Calculated properties

InRhF6 (space group C2/m), sheet, 2 layers by SCAN => ionisation energy 7.75 eV